{"formula": "gaseous Al(PH3)⁻", "case": "triplet, anion of: (phosphine)aluminium", "xc": "ωB97M-V//ωB97X-D3(BJ)", "remark": "the singlet is spin-contaminated, so the true gap is probably about twice this", "singlet–triplet electronic energy gap (E_S − E_T) [eV]": 0.18}
{"formula": "gaseous MoFCl3", "case": "name: trichlorofluoromolybdenum", "xc": "PBE0-D3(BJ)//ωB97X-D3(BJ)", "remark": "the singlet is spin-contaminated, so the true gap is probably about twice this", "singlet–triplet electronic energy gap (E_S − E_T) [eV]": 0.36}
{"formula": "gaseous Mo(O)Et⁻", "case": "triplet, anion of: ethyloxomolybdenum", "xc": "PBE0-D3(BJ)//ωB97X-D3(BJ)", "remark": "the singlet is spin-contaminated, so the true gap is probably about twice this; a ground state's spin is unsure", "singlet–triplet electronic energy gap (E_S − E_T) [eV]": 0.24}
{"formula": "gaseous NiCl2(SMe2)", "case": "name: dichloro(dimethyl sulfide)nickel", "xc": "B2GP-PLYP-D3(BJ)//ωB97X-D3(BJ)", "remark": "the singlet is spin-contaminated, so the true gap may differ much", "singlet–triplet electronic energy gap (E_S − E_T) [eV]": 0.55}
{"formula": "gaseous MoCl4(PMe3)2", "case": "name: tetrachlorobis(trimethylphosphine)molybdenum", "xc": "ωB97M-V//ωB97X-D3(BJ)", "remark": "the singlet is spin-contaminated, so the true gap is probably about twice this", "singlet–triplet electronic energy gap (E_S − E_T) [eV]": 0.41}
{"formula": "gaseous TaHF2", "case": "name: difluorohydridotantalum", "xc": "r²SCAN-D4//ωB97X-D3(BJ)", "remark": "the singlet is spin-contaminated, so the true gap may differ much; a ground state's spin is unsure", "singlet–triplet electronic energy gap (E_S − E_T) [eV]": 0.09}
{"formula": "gaseous Mo(O)MeCl", "case": "name: chloro(methyl)oxomolybdenum", "xc": "PBE0-D3(BJ)//ωB97X-D3(BJ)", "remark": "the singlet is spin-contaminated, so the true gap is probably about twice this", "singlet–triplet electronic energy gap (E_S − E_T) [eV]": 0.33}
{"formula": "gaseous TiCl(OMe)", "case": "name: chloro(methoxo)titanium", "xc": "B2GP-PLYP-D3(BJ)//ωB97X-D3(BJ)", "remark": "the singlet is spin-contaminated, so the true gap is probably about twice this", "singlet–triplet electronic energy gap (E_S − E_T) [eV]": 0.42}
{"formula": "gaseous W(OMe)3⁻", "case": "triplet, anion of: trimethoxotungsten", "xc": "PBE0-D3(BJ)//ωB97X-D3(BJ)", "singlet–triplet electronic energy gap (E_S − E_T) [eV]": 0.51}
{"formula": "gaseous W(OH)2", "case": "name: dihydroxotungsten", "xc": "r²SCAN-D4//ωB97X-D3(BJ)", "remark": "the singlet is spin-contaminated, so the true gap is probably about twice this; a ground state's spin is unsure", "singlet–triplet electronic energy gap (E_S − E_T) [eV]": -0.12}
{"formula": "gaseous GeBr⁻", "case": "triplet, anion of: bromogermylidyne radical", "xc": "ωB97M-V//ωB97X-D3(BJ)", "remark": "the singlet is spin-contaminated, so the true gap is probably about twice this", "singlet–triplet electronic energy gap (E_S − E_T) [eV]": 0.23}
{"formula": "gaseous MoBr(CO)2⁺", "case": "triplet, cation of: bromodicarbonylmolybdenum", "xc": "ωB97M-V//ωB97X-D3(BJ)", "remark": "the singlet is spin-contaminated, so the true gap is probably about twice this; a ground state's spin is unsure", "singlet–triplet electronic energy gap (E_S − E_T) [eV]": 0.26}
{"formula": "gaseous NiI⁺", "case": "triplet, cation of: nickel monoiodide", "xc": "PBE0-D3(BJ)//ωB97X-D3(BJ)", "remark": "the singlet is spin-contaminated, so the true gap is probably about twice this; a ground state's spin is unsure", "singlet–triplet electronic energy gap (E_S − E_T) [eV]": 0.31}
{"formula": "gaseous FeH(CO)3⁻", "case": "triplet, anion of: tricarbonylhydridoiron", "xc": "ωB97M-V//ωB97X-D3(BJ)", "remark": "the singlet is spin-contaminated, so the true gap may differ much; a ground state's spin is unsure", "singlet–triplet electronic energy gap (E_S − E_T) [eV]": 0.29}
{"formula": "gaseous Mo(NH2)3⁺", "case": "triplet, cation of: triamidomolybdenum", "xc": "r²SCAN-D4//ωB97X-D3(BJ)", "remark": "the singlet is spin-contaminated, so the true gap is probably about twice this", "singlet–triplet electronic energy gap (E_S − E_T) [eV]": 0.31}
{"formula": "gaseous TiCl(NMe2)2⁻", "case": "triplet, anion of: chlorobis(dimethylamido)titanium", "xc": "r²SCAN-D4//ωB97X-D3(BJ)", "remark": "the singlet is spin-contaminated, so the true gap may differ much; a ground state's spin is unsure", "singlet–triplet electronic energy gap (E_S − E_T) [eV]": 0.17}
{"formula": "gaseous WCl3(NH2)", "case": "name: amidotrichlorotungsten", "xc": "PBE0-D3(BJ)//ωB97X-D3(BJ)", "remark": "the singlet is spin-contaminated, so the true gap is probably about twice this", "singlet–triplet electronic energy gap (E_S − E_T) [eV]": 0.25}
{"formula": "gaseous Mo(CO)(PMe3)", "case": "name: carbonyl(trimethylphosphine)molybdenum", "xc": "PBE0-D3(BJ)//ωB97X-D3(BJ)", "remark": "the singlet is spin-contaminated, so the true gap is probably about twice this", "singlet–triplet electronic energy gap (E_S − E_T) [eV]": 0.28}
{"formula": "gaseous RuMe(CO)⁺", "case": "triplet, cation of: carbonyl(methyl)ruthenium", "xc": "B2GP-PLYP-D3(BJ)//ωB97X-D3(BJ)", "remark": "the singlet is spin-contaminated, so the true gap is probably about twice this", "singlet–triplet electronic energy gap (E_S − E_T) [eV]": 0.36}
{"formula": "gaseous VS2⁻", "case": "triplet, anion of: vanadium disulfide", "xc": "B2GP-PLYP-D3(BJ)//ωB97X-D3(BJ)", "remark": "the singlet is spin-contaminated, so the true gap is probably about twice this; spin-contaminated", "singlet–triplet electronic energy gap (E_S − E_T) [eV]": 0.51}
{"formula": "gaseous TiF(NH2)", "case": "name: amidofluorotitanium", "xc": "r²SCAN-D4//ωB97X-D3(BJ)", "remark": "the singlet is spin-contaminated, so the true gap is probably about twice this", "singlet–triplet electronic energy gap (E_S − E_T) [eV]": 0.42}
{"formula": "gaseous ReO(NH2)", "case": "name: amidooxorhenium", "xc": "B2GP-PLYP-D3(BJ)//ωB97X-D3(BJ)", "remark": "the singlet is spin-contaminated, so the true gap is probably about twice this", "singlet–triplet electronic energy gap (E_S − E_T) [eV]": 0.29}
{"formula": "gaseous W(CO)2(NH3)", "case": "name: amminedicarbonyltungsten", "xc": "B2GP-PLYP-D3(BJ)//ωB97X-D3(BJ)", "singlet–triplet electronic energy gap (E_S − E_T) [eV]": 0.08}
{"formula": "gaseous MoCp2H⁺", "case": "triplet, cation of: bis(cyclopentadienyl)hydridomolybdenum", "xc": "B2GP-PLYP-D3(BJ)//ωB97X-D3(BJ)", "remark": "the singlet is spin-contaminated, so the true gap is probably about twice this", "singlet–triplet electronic energy gap (E_S − E_T) [eV]": 0.28}
{"formula": "gaseous Ru(iPrCp)⁻", "case": "triplet, anion of: (isopropylcyclopentadienyl)ruthenium", "xc": "r²SCAN-D4//ωB97X-D3(BJ)", "remark": "the singlet is spin-contaminated, so the true gap is probably about twice this; a ground state's spin is unsure", "singlet–triplet electronic energy gap (E_S − E_T) [eV]": 0.23}
{"formula": "gaseous CH3OO⁺", "case": "triplet, cation of: methylperoxyl radical", "xc": "B2GP-PLYP-D3(BJ)//ωB97X-D3(BJ)", "remark": "the singlet is spin-contaminated, so the true gap may differ much; the ion is at best metastable", "singlet–triplet electronic energy gap (E_S − E_T) [eV]": 0.25}
{"formula": "gaseous ZrCp(NH2)", "case": "name: amido(cyclopentadienyl)zirconium", "xc": "PBE0-D3(BJ)//ωB97X-D3(BJ)", "remark": "the singlet is spin-contaminated, so the true gap is probably about twice this", "singlet–triplet electronic energy gap (E_S − E_T) [eV]": 0.17}
{"formula": "gaseous GeN⁺", "case": "triplet, cation of: germanium mononitride", "xc": "B2GP-PLYP-D3(BJ)//ωB97X-D3(BJ)", "remark": "the singlet is spin-contaminated, so the true gap is probably about twice this", "singlet–triplet electronic energy gap (E_S − E_T) [eV]": 0.53}
{"formula": "gaseous CoCp(CO)(NH3)", "case": "name: ammine(carbonyl)(cyclopentadienyl)cobalt", "xc": "r²SCAN-D4//ωB97X-D3(BJ)", "remark": "a ground state's spin is unsure", "singlet–triplet electronic energy gap (E_S − E_T) [eV]": -0.19}
{"formula": "gaseous ZrCp⁻", "case": "triplet, anion of: (cyclopentadienyl)zirconium", "xc": "PBE0-D3(BJ)//ωB97X-D3(BJ)", "remark": "the singlet is spin-contaminated, so the true gap is probably about twice this", "singlet–triplet electronic energy gap (E_S − E_T) [eV]": 0.37}
{"formula": "gaseous Si2", "case": "name: disilicon", "xc": "r²SCAN-D4//ωB97X-D3(BJ)", "remark": "the singlet is spin-contaminated, so the true gap is probably about twice this", "singlet–triplet electronic energy gap (E_S − E_T) [eV]": 0.10}
{"formula": "gaseous RhI", "case": "name: rhodium monoiodide", "xc": "ωB97M-V//ωB97X-D3(BJ)", "remark": "the singlet is spin-contaminated, so the true gap is probably about twice this", "singlet–triplet electronic energy gap (E_S − E_T) [eV]": 0.30}